Simulation summary

When w-ZnO:Ca with Ca at 25% of cation sites (relaxed lattice parameters and positions (zero stress), one Zn36Ca12O48 SQS, no configurational averaging) is calculated with r2SCAN meta-GGA (remark: not checked against measurements), the static k value perpendicular to the c-axis at fixed strain is 8.42 and the low-frequency dielectric constant for E ∥ c, clamped cell is 10.42.

We ran transition-state theory on HSE06-D3(BJ)//r2SCAN+rVV10 on the reaction O-H* + Si3H8 → O-SiH(SiH3)2* + H2 on model SiOCH: methylated a-SiO2, 2.8 Si-CH3 nm⁻², 1.4 OH nm⁻² (1.45 nm² supercell, gas pressure 10 Pa) (remark: not checked against measurements; one patch of a glass that a learned potential made; the slab may have a lower form) and found that its log10(k_des/s⁻¹) of the gaseous product at 250 °C is 12.6.

We ran r2SCAN-D4/SMD//B3LYP-D4 with no outer waters on the reaction of [Cu(H2O)6]²⁺ with CH4N2O in water to give [Cu(CH4N2O)(H2O)5]²⁺ and H2O (ligand, in any protonation state: urea) (remark: the same calculation in ωB97M-V/SMD missed its lab check; the method's mean absolute error on like measurements is 8.8 log units) and found that its binding constant expressed as log10 K at 25 °C is 3.1.

We ran r2SCAN meta-GGA on an O atom (bonded to 3 In and 1 Zn; 3.11 Å from the defect) at an O vacancy holding two H (charge +2; as one H on metal and a hydroxyl; the missing O was bonded to 2 In and 1 Zn; nearest metals In at 2.0 Å, In at 2.3 Å, Zn at 2.7 Å, Ga at 3.4 Å and Ga at 3.6 Å) in amorphous form of InGaZnO4 (remark: not checked against measurements; a learned potential made the glass; the structure isn't a minimum in HSE06; without the cell's charged background, about 0.2 eV higher per unit of positive charge; with the core hole its sign may differ) and found that its O 1s BE shift (initial state only) vs. mean O BE of the defect-free film is 0.49 eV and its initial-state ΔBE(O 1s) vs. the same atom without the defect is 0.09 eV.

We ran r2SCAN with semicore states on the 24 Zn atoms in amorphous In-Ga-Zn oxide (In:Ga:Zn = 3:1:2) (defect-free, quenched sample 4) (remark: such values missed their lab check; a learned potential made the glass) and found that its ⁶⁷Zn C_Q magnitude averaged over all sites is 21.3 MHz, its mean absolute ⁶⁷Zn C_Q of the 18 ZnO4 sites is 21.9 MHz and its mean absolute ⁶⁷Zn C_Q of the 6 ZnO5 sites is 19.6 MHz.

When SiH(NMe2)3 adsorbed on bare θ-TaN(0001), ending in Ta (coverage 1.12 per nm², reacted: split into SiC6H17N3 (on Ta) and 2 × H (on Ta), 1 Si-H and 1 C-H bonds opened) is calculated with r2SCAN+rVV10 (remark: this method missed its lab check; the surface is metastable, as it has a lower form; other products may be lower), the reactive adsorption energy E_ads vs. gas-phase adsorbate (more negative = stronger binding) is -6.88 eV.

When the surface step RhF* + H* → Rh* + HF* on the Rh(111) surface is calculated with RPBE//rev-vdW-DF2 (remark: this method puts whole depositions too far uphill), the reaction energy with each species adsorbed separately is 0.68 eV.

We ran rev-vdW-DF2//r2SCAN+rVV10 on atomic N adsorbed on fluorinated α-Al2O3(0001), with 15.3 bridging F per nm² (0.73/nm² coverage) (remark: not checked against measurements) and found that its adsorption energy E_ads (negative = exothermic) is -0.06 eV and its Ead referenced to 0.5 N2 is 5.09 eV.

We ran ωB97M-V//ωB97X-D3(BJ) on the gas-phase dissociation GeHI2⁺ → GeI2⁺ + H (remark: not checked against measurements) and found that its energy of dissociation at 0 K is 2.82 eV.

When Ta-substituted NiAl(110) (one Al replaced in the terminating Al/Ni plane) is calculated with rev-vdW-DF2 (remark: this method missed its lab check on pure metals), the ΔE_sub (Ta from Ta(s), Al to Al(s)) is 1.50 eV and the solute segregation energy (zero at the corresponding site 4.2 Å deep, negative where this site is more stable) is 0.16 eV.

When the fourth transition state in the aqueous cleavage of the Si-O bond of Si(OH)3-OSiH3 (a cluster model of SiO2) by water (helped by acetic acid) (3 further explicit waters, etchant at 1 mol/L, associative path; at this point: Si-O breaks) is calculated with B3LYP-D4/C-PCM, the Si–O distance to the leaving group is 2.278 Å and the modulus of the imaginary frequency ωi is 162 cm-1.

When the reaction N-H* + Hf(NMe2)4 → N-Hf(NMe2)3* + HNMe2 (Hf(NMe2)4 = tetrakis(dimethylamido)hafnium) on AlN(0001) slab in which three of every four top aluminum atoms carry NH2 and the fourth carries NH3 (cell footprint 1.00 nm²) is calculated with r2SCAN+rVV10 (remark: includes a surface proton's move; the polar slab has an unscreened field), the newly formed Hf-N bond length in the product is 2.37 Å.

We ran ωB97X-D3(BJ) on gaseous IrH(CO)4⁺ (doublet, cation of: tetracarbonylhydridoiridium) and found that its ∠(C–Ir–H)_max is 173 degrees.

We ran r2SCAN+rVV10 on one Xe atom in amorphous SiO2 containing one OH for every six silicon atoms (simulated as Si36O75H6) (one cell's bottleneck, 9 Si/9 O ring, center 0.57 Å from nearest undisplaced glass atom, min. contact Xe–H 2.67 Å) (remark: the glass is a bond-switching model) and found that its hop distance over the barrier is 6.5 Å, its largest net atomic displacement in the glass network on barrier crossing is 1.1 Å, its migration energy Em for that individual jump from its shallower side, computed with coarser settings is 2.58 eV and its saddle-point energy of that single hop relative to its lower-energy endpoint (lower-precision settings) is 2.83 eV.

When a free-standing Hf0.5Zr0.5O2 slab (parent phase: polar orthorhombic Pca21, orientation: (010), cation layers: 6) (polar axis along c, alternating Hf and Zr planes, 2 HF adsorbed per 27 Å² surface cell on each side) is calculated with r2SCAN+rVV10 (remark: not checked against measurements), the effective coordination number (ECoN) of cation layer 1, counted from the surface (average of the two surfaces) is 6.6, the effective coordination number (ECoN) of cation layer 2, counted from the surface (average of the two surfaces) is 6.8 and the effective coordination number (ECoN) of cation layer 3, counted from the surface (average of the two surfaces) is 6.8.

When SiH2SiH2(ads) → 2 SiH2(ads) on PtSi(011) (Si termination, cell axes b < a < c) is calculated with optB88-vdW//rev-vdW-DF2 (remark: not checked against measurements), the reaction energy with each species adsorbed separately is 0.51 eV.

We ran r2SCAN+rVV10 on the reaction MoO2(acac)2 → C10H13MoO6* + H* (by C-H scission; MoO2(acac)2 = bis(acetylacetonato)dioxomolybdenum) at a full inhibitor layer of (dimethylamino)trimethylsilane (bound by SiMe3(NMe2) → SiC5H14N* + ½ H2; 2.0 per nm²), less one molecule per cell, on bare molybdenum(110) (cell footprint 1.54 nm²) (remark: not checked against measurements) and found that its ETS relative to the separated reactants is -5.53 eV, its activation barrier relative to the adsorbed state is 0.19 eV, its shift of the transition-state energy by the inhibitor, inhibited less uninhibited surface, each at its best site is 1.00 eV and its reaction energy with the products still adsorbed, referenced to the separated reactants is -6.22 eV.

We ran r2SCAN+rVV10 on the reaction Si-C + H2O → Si-OH + H-C of one molecule with one Si-C bond in hydrogenated amorphous silicon carbonitride (SiCN:H) with 21% H (modelled as Si46N32C26H28) (at one 1.92 Å bond picked for a low transition state, with the attacked Si bonded to 1 H, 1 N and 2 C, and the leaving C to 1 H and 3 Si at angles of 97°, 112° and 133° to the bond, in the product) (remark: the glass is a bond-switching model) and found that its distance of the departing carbon atom from the attacked silicon atom is 3.24 Å, its distance from the molecule-derived O to the attacked Si site is 1.63 Å, its O(molecule)–H(transferred) distance is 2.03 Å and its d(C_leaving–H_transferred) is 1.09 Å.

We ran harmonic transition-state theory on optB88-vdW//rev-vdW-DF2 on the reaction CoCl* + H* → Co* + HCl* on Si-terminated CoSi2(111) precovered with 8.1 Cl per nm² (1.12 nm² cell) (remark: the same calculation in rev-vdW-DF2 missed its lab check on clean surfaces' barriers; the layer rearranges into a higher form than its reference, and a lower one may exist; the surface itself rearranges; only an estimate, as no saddle converged; may be too fast, as any rise to the separated fragments isn't counted) and found that its log10 of the forward rate constant in site⁻¹ s⁻¹ at 200 °C and unit coverages is 1.2, its log10 of the forward rate constant in site⁻¹ s⁻¹ at 300 °C and unit coverages is 3.4 and its log10 of the forward rate constant in site⁻¹ s⁻¹ at 400 °C and unit coverages is 4.9.

When one N2 molecule in amorphous Si4O5N2 network (one cell's bottleneck, ring atoms: 7 Si + 3 N + 4 O, center to nearest atom of undisturbed glass: 2.18 Å, shortest contact: N–O 2.36 Å) is calculated with transition-state theory on r2SCAN+rVV10 (remark: not checked against measurements; a learned potential made the glass; uncertain by an order of magnitude or more; a real film may be far more permeable), the log₁₀[P/(mol m⁻¹ s⁻¹ Pa⁻¹)] (that cell, dilute gas, 25 °C) is -54.6, the log₁₀[P/(mol m⁻¹ s⁻¹ Pa⁻¹)] (that cell, dilute gas, 200 °C) is -40.2, the log₁₀[P/(mol m⁻¹ s⁻¹ Pa⁻¹)] (that cell, dilute gas, 400 °C) is -32.8 and the log₁₀[P/(mol m⁻¹ s⁻¹ Pa⁻¹)] (that cell, dilute gas, 900 °C) is -25.3.

When the gas-phase dissociative ionization e⁻ + Bi(OtBu) → Bi + OtBu⁺ (rearranged) + 2 e⁻ is calculated with CCSD(T)//ωB97X-D3(BJ) (remark: not checked against measurements), the thermochemical onset at 0 K is 8.19 eV.

We ran PBE0-D3(BJ)//ωB97X-D3(BJ) on the gas-phase dissociative ionization e⁻ + Ru(allyl)(CO)2 → Ru(allyl)(CO) + CO⁺ + 2 e⁻ (remark: not checked against measurements) and found that its thermochemical onset at 0 K is 16.15 eV.

We ran r2SCAN with semicore states on an O atom (bonded to 3 In and 1 Zn at 2.06 to 2.24 Å) in amorphous mixed oxide of indium, gallium and zinc in the atomic proportions 5:1:6 (pristine structure from quench run 4) (remark: such values missed their lab check; a learned potential made the glass) and found that its C_Q(¹⁷O) is 2.30 MHz.

We ran LAK ΔSCF on r2SCAN geometries on an O atom (of a hydroxyl; neighbours Zn at 2.01 Å (which has 4 O), Zn at 2.08 Å (5 O), In at 2.36 Å (6 O); H at 0.970 Å; 0.97 Å from the defect) at interstitial H (charge +1; as a hydroxyl; nearest metals Zn at 2.4 Å, Zn at 2.6 Å, Zn at 2.9 Å, In at 2.9 Å and In at 3.4 Å) in amorphous mixed oxide of indium, gallium and zinc in the atomic proportions 1:1:2 (remark: a learned potential made the glass; without the cell's charged background, about 0.2 eV higher per unit of positive charge) and found that its EB(O 1s) − ⟨EB(O 1s, defect-free film)⟩ is 2.09 eV.

When the reaction Si-H* + ZnEt2 → Si-ZnEt* + C2H6 (ligand exchange on a hydrogen-ended surface) on H-terminated Si0.5Ge0.5(100)-(2×1) with one H per dimer atom (cell cross-section 1.22 nm² parallel to the surface) is calculated with HSE06-D3(BJ)//r2SCAN+rVV10 (remark: not checked against measurements; one random arrangement of the alloy), the E_ads before reaction (negative = bound) is -0.66 eV, the energy change on going from the separated reactants to the separated products is -1.26 eV, the ΔE_rxn from the separated reactants to the adsorbed products, prior to desorption is -1.53 eV and the energy required to desorb the gaseous product is 0.27 eV.

We ran ωB97M-V/C-PCM//B3LYP-D4 with no outer waters on the complexation reaction [TiO(OH)4]²⁻ + C2H5NO2 = [TiO(C2H4NO2)(OH)3(H2O)]²⁻ in water (ligand, in any protonation state: glycinate) (remark: not checked against measurements, and ωB97M-V/SMD's mean absolute error on binding constants is 8.1 log units) and found that its log_10 K (25 °C) is 6.3.

When an O vacancy with added S near the interface of amorphous Al2O3 on amorphous InGaZnO4 (6.4 Å into the amorphous InGaZnO4 from interface 1) is calculated with HISS (remark: one site in one model; the defect moves or rebonds away from this site; a lower structure may be missing; its depth differs with its charge; not checked against measurements), the energy gain on capture of a free S atom (positive if bound) without change of the charge state +2 is 1.63 eV, the sulfur binding energy (positive when bound, relative to the free atom) for EF at the top of the valence band of amorphous InGaZnO4 is 2.67 eV and the S binding energy with EF at midgap of a-InGaZnO4 (free-atom reference, positive = bound) is 1.63 eV.

We ran rev-vdW-DF2//r2SCAN+rVV10 on the reaction Cl* + H* → HCl(g) (recombinative desorption) at an adatom and the nearest rest atom (Ge-Cl and Ge-H) on otherwise clean Ge(111)-2×2 with adatoms (1.66 nm² cell) (remark: r2SCAN+rVV10 missed its lab check on barriers) and found that its barrier height is 1.01 eV, its reverse reaction barrier relative to the adsorbed product state is 0.14 eV and its energetic span of the reaction path, desorption included (largest rise from any state to a later one) is 1.14 eV.

When SiClI adsorbed on Si-terminated tetragonal MoSi2(112) is calculated with rev-vdW-DF2, the net Bader charge of the adsorbate is -0.13 e, the ΔWF on adsorption, 1.24 nm² per adsorbate is 0.29 eV and the highest-frequency harmonic mode of the adsorbate is 497 cm-1.

We ran harmonic transition-state theory on RPBE//rev-vdW-DF2 on the reaction RuOF4* + Si* → RuOF3* + SiF* on the Ru(0001) surface and found that its log10 of the forward rate constant in site⁻¹ s⁻¹ at 200 °C and unit coverages is 9.1, its log10 of the forward rate constant in site⁻¹ s⁻¹ at 300 °C and unit coverages is 9.9, its log10 of the forward rate constant in site⁻¹ s⁻¹ at 400 °C and unit coverages is 10.4 and its log10 of the reverse reaction rate per site in s⁻¹ at unit coverages and 300 °C is -8.7.

When the reaction O-H* + Hf(MeCp)2Me(OMe) → O-Hf(MeCp)2Me* + MeOH (Hf(MeCp)2Me(OMe) = methoxo(methyl)bis(methylcyclopentadienyl)hafnium) on amorphous Ta2O5 surface bearing 4.7 OH groups per nm² (cell footprint 1.27 nm²) is calculated with optB88-vdW//r2SCAN+rVV10 (remark: r2SCAN+rVV10 missed its lab check on barriers; one patch of a glass that a learned potential made; the slab has a lower form), the ETS relative to the separated reactants is -1.27 eV.

We ran rev-vdW-DF2 on Ni substituting for one Al atom at a depth of 4.0 Å in Al-terminated Al3Ti(110) (nickel relaxes away from the ideal site) and found that its h_Ni above the clean-surface top atomic plane is -3.97 Å, its deviation of the nickel atom from the regular lattice position is 0.84 Å, its distance from the nickel atom to its nearest aluminum neighbor is 2.39 Å, its distance from the nickel atom to its nearest titanium neighbor is 2.73 Å, its Bader net atomic charge Q(Ni) is -2.23 e and its Δr_max (host atoms) is 0.10 Å.